We ran r2SCAN on wurtzite AlN with 16.7% Ca and 16.7% Ti on the cation sublattice (uniform switching path through layered-hexagonal, (0001) film, ε_biax = -1%, one quasirandom Al32Ca8Ti8N48 cell) (remark: the same calculation in r2SCAN+rVV10 missed its lab check; real films switch at far lower fields) and found that its ideal coercive field from the steepest point of the switching energy profile, forward is 35.7 MV/cm and its E_c,int from the path's maximum slope, backward direction is 34.5 MV/cm.

When Be-doped polar orthorhombic Hf0.5Zr0.5O2 (Pca2₁) with Be on 3.12% of cation sites and charge-compensating vacancies on 1.56% of O sites (ε = +2% (biaxial), (001) film, Zr16Hf15BeO63 SQS supercell, uniform P reversal, oxygen moving across the cation planes via a Pbcm structure) is calculated with r2SCAN (remark: the same calculation in r2SCAN+rVV10 missed its lab check; real films switch at far lower fields), the ideal coercive field from the steepest point of the switching energy profile, forward is 15.4 MV/cm and the E_c,int from the path's maximum slope, backward direction is 15.0 MV/cm.

When Sr-doped polar orthorhombic Hf0.5Zr0.5O2 (Pca2₁) with Sr on 3.12% of cation sites and charge-compensating vacancies on 1.56% of O sites ((111)-oriented film at 0% epitaxial strain, biaxial, one Zr16Hf15SrO63 special quasirandom structure, uniform switching in which polar layers become spacers and vice versa) is calculated with r2SCAN+rVV10 (remark: this method missed its lab check; real films switch at far lower fields), the ideal coercive field from the steepest point of the switching energy profile, forward is 11.4 MV/cm and the E_c,int from the path's maximum slope, backward direction is 10.4 MV/cm.

When Sr-doped polar orthorhombic Hf0.75Zr0.25O2 (Pca2₁) with Sr on 6.25% of cation sites and charge-compensating vacancies on 3.12% of O sites (fully relaxed at zero stress, one Hf23Zr7Sr2O62 special quasirandom structure, uniform switching path that exchanges the polar and spacer layers) is calculated with PBEsol (remark: the same calculation in r2SCAN+rVV10 missed its lab check; real films switch at far lower fields), the ideal coercive field from the steepest point of the switching energy profile, forward is 6.0 MV/cm and the E_c,int from the path's maximum slope, backward direction is 2.4 MV/cm.

When the noncentrosymmetric orthorhombic Pca2₁ polymorph of ZrO2 ((101)-oriented layer strained biaxially by -1%, whole-crystal polarization flip in which oxygen goes through the planes of metal atoms, by way of Pbcm) is calculated with r2SCAN (remark: the same calculation in r2SCAN+rVV10 missed its lab check; real films switch at far lower fields), the ideal coercive field from the steepest point of the switching energy profile, forward is 14.1 MV/cm and the E_c,int from the path's maximum slope, backward direction is 14.1 MV/cm.

When wurtzite AlN with Ca on 16.7% of the cation sites and Hf on 16.7% of the cation sites ((0001) film at 0% biaxial strain, one quasi-random Al32Ca8Hf8N48 cell, uniform polarization reversal through the layered hexagonal structure) is calculated with r2SCAN (remark: the same calculation in r2SCAN+rVV10 missed its lab check; real films switch at far lower fields), the ideal coercive field from the steepest point of the switching energy profile, forward is 28.1 MV/cm and the E_c,int from the path's maximum slope, backward direction is 28.2 MV/cm.

We ran r2SCAN+rVV10 on polar orthorhombic (Pca21) ZrO2 with Sr on 6.25% of the cation sites and compensating vacancies on 3.12% of the O sites ((001) film at 0% biaxial strain, one quasi-random Zr30Sr2O62 cell, uniform polarization reversal with oxygen crossing the cation planes, through Pbcm) (remark: this method missed its lab check; real films switch at far lower fields) and found that its ideal coercive field from the steepest point of the switching energy profile, forward is 15.2 MV/cm and its E_c,int from the path's maximum slope, backward direction is 15.3 MV/cm.

When polar orthorhombic (Pca21) Hf0.5Zr0.5O2 with Sn on 6.25% of the cation sites (Hf15Zr15Sn2O64 SQS (one configuration), (111) film strained biaxially by 0%, collective polarization reversal, o-t-o path) is calculated with PBEsol (remark: the same calculation in r2SCAN+rVV10 missed its lab check; real films switch at far lower fields), the ideal coercive field from the steepest point of the switching energy profile, forward is 13.5 MV/cm and the E_c,int from the path's maximum slope, backward direction is 13.8 MV/cm.

When polar orthorhombic (Pca21) Hf0.5Zr0.5O2 with N on 3.12% of the anion sites and compensating vacancies on 1.56% of the O sites ((001) film at 0% biaxial strain, one quasi-random Hf16Zr16O61N2 cell, uniform polarization reversal with the polar and spacer layers swapping roles) is calculated with r2SCAN (remark: the same calculation in r2SCAN+rVV10 missed its lab check; real films switch at far lower fields), the ideal coercive field from the steepest point of the switching energy profile, forward is 12.7 MV/cm and the E_c,int from the path's maximum slope, backward direction is 8.2 MV/cm.

We ran r2SCAN+rVV10 on wurtzite AlN with 8.33% Mg and 8.33% Si on the cation sublattice (uniform switching path through layered-hexagonal, (0001) film, ε_biax = +3%, one quasirandom Al40Mg4Si4N48 cell) (remark: this method missed its lab check; real films switch at far lower fields) and found that its ideal coercive field from the steepest point of the switching energy profile, forward is 24.3 MV/cm and its E_c,int from the path's maximum slope, backward direction is 24.4 MV/cm.

When polar orthorhombic (Pca21) Hf0.5Zr0.5O2 with Ce on 12.5% of the cation sites ((111) film at +2% biaxial strain, one quasi-random Hf14Zr14Ce4O64 cell, uniform polarization reversal through the tetragonal structure) is calculated with r2SCAN (remark: the same calculation in r2SCAN+rVV10 missed its lab check; real films switch at far lower fields), the ideal coercive field from the steepest point of the switching energy profile, forward is 7.7 MV/cm and the E_c,int from the path's maximum slope, backward direction is 7.1 MV/cm.

We ran r2SCAN on S-substituted polar orthorhombic ZrO2 (Pca2_1) with S on 1.56% of the anion sites (unstressed, Zr32O63S simulation cell, uniform polarization switching through a tetragonal intermediate structure) (remark: the same calculation in r2SCAN+rVV10 missed its lab check; probably an upper bound; real films switch at far lower fields) and found that its ideal coercive field from the steepest point of the switching energy profile, forward is 9.5 MV/cm and its E_c,int from the path's maximum slope, backward direction is 9.3 MV/cm.

We ran PBEsol on Pca2₁ ZrO2:N (3.12% anion-site substitution, 1.56% of O sites vacant for charge compensation) ((111) orientation, -2% equibiaxial strain, Zr32O61N2 simulation cell, homogeneous P reversal via polar/spacer layer role exchange) (remark: the same calculation in r2SCAN+rVV10 missed its lab check; real films switch at far lower fields) and found that its ideal coercive field from the steepest point of the switching energy profile, forward is 9.6 MV/cm and its E_c,int from the path's maximum slope, backward direction is 4.8 MV/cm.

When Sc-doped polar orthorhombic HfO2 (Pca2₁) with Sc on 6.25% of cation sites and charge-compensating vacancies on 1.56% of O sites (Hf30Sc2O63 SQS (one configuration), (111) film strained biaxially by +3%, collective polarization reversal, o-t-o path) is calculated with PBEsol (remark: the same calculation in r2SCAN+rVV10 missed its lab check; the tetragonal structure is distorted; real films switch at far lower fields), the ideal coercive field from the steepest point of the switching energy profile, forward is 17.9 MV/cm and the E_c,int from the path's maximum slope, backward direction is 18.6 MV/cm.

We ran r2SCAN on Pca21-phase ZrO2 doped with 6.25% La and 6.25% Sc (cation-site basis) and containing 3.12% compensating O vacancies (O-site basis) (zero stress, single Zr28La2Sc2O62 SQS, homogeneous polarization switching via Pbcm, O ions crossing the cation planes) (remark: the same calculation in r2SCAN+rVV10 missed its lab check; a more distorted form of the stress-free polar phase is lower; real films switch at far lower fields) and found that its ideal coercive field from the steepest point of the switching energy profile, forward is 16.1 MV/cm and its E_c,int from the path's maximum slope, backward direction is 20.0 MV/cm.

When the noncentrosymmetric orthorhombic Pca2₁ polymorph of Hf0.5Zr0.5O2 ((011)-oriented film at +1% epitaxial strain, biaxial, one Hf16Zr16O64 special quasirandom structure, uniform switching in which polar layers become spacers and vice versa) is calculated with LDA (remark: the same calculation in r2SCAN+rVV10 missed its lab check; real films switch at far lower fields), the ideal coercive field from the steepest point of the switching energy profile, forward is 14.4 MV/cm and the E_c,int from the path's maximum slope, backward direction is 14.4 MV/cm.